Computed values

HISS run on vacant As site close to the coherent, pseudomorphic Al₀.₂₅Ga₀.₇₅As/GaAs(001) interface, depth 0.7 Å in GaAs from interface 1, 4 Ga nearest neighbours (remark: one site in one model; the defect moves or rebonds away from this site; not converged with the cell's size; the same calculation in HSE06 missed its lab check) finished: -1/-3 trap level above the GaAs valence band edge = 1.05 eV